* a free-standing (-101) film of 8 cation layers cut from monoclinic (P21/c) HfO2, at -1.5% biaxial strain, bare: r²SCAN+rVV10 (remark: not checked against measurements) mean nearest-neighbor cation–anion distance in cation layer 1 from the surface (two-face average) 2.073 angstrom, mean nearest-neighbor cation–anion distance in cation layer 2 from the surface (two-face average) 2.118 angstrom, mean nearest-neighbor cation–anion distance in cation layer 3 from the surface (two-face average) 2.119 angstrom, mean nearest-neighbor cation–anion distance in cation layer 4 from the surface (two-face average) 2.116 angstrom
* a free-standing (001) film of 6 cation layers cut from tetragonal (P42/nmc) ZrO2, indexed on a 3.6 × 3.6 × 5.2 Å cell, 1×2 cell, bare: r²SCAN+rVV10 (remark: not checked against measurements) mean nearest-neighbor cation–anion distance in cation layer 1 from the surface (two-face average) 2.054 angstrom, mean nearest-neighbor cation–anion distance in cation layer 2 from the surface (two-face average) 2.117 angstrom, mean nearest-neighbor cation–anion distance in cation layer 3 from the surface (two-face average) 2.137 angstrom